Calculated properties

RPBE at r²SCAN's lattice run on gallium(III) nitride, S_N-V_N, charge 0, Cs symmetry (remark: the structure may be metastable in r2SCAN) finished: average distance between the defect S atom and 3 neighboring Ga atoms = 2.277 Å